First-principles data

When Mg substituting for Mn in MnNiF6 in R-3 (1 in 4) is calculated with r2SCAN+rVV10, the cell spin magnetic moment is 19 μB and the largest single-site spin moment (m_max) is 2.637 μB.

When a germanium dopant on a boron site in NaBC in P-6m2 (site fraction 1/12) is calculated with GGA-PBEsol (remark: doubtful), the cell spin magnetic moment is 0.103 μB and the largest single-site spin moment (m_max) is 0.003 μB.

We ran r²SCAN on a neutral O vacancy (5-fold site) in LiBa4Ta3O12 in Im-3m (40-atom cell) (remark: doubtful: the moment doesn't fit the electron count, so bands are partly filled on this k-mesh) and found that its cell spin magnetic moment is 1.551 μB and its largest single-site spin moment (m_max) is 0.144 μB.

We ran AM05+U on B substituting for C in HgCoC4N4S4 in I-4 (25% B) and found that its cell spin magnetic moment is 4 μB and its largest single-site spin moment (m_max) is 2.905 μB.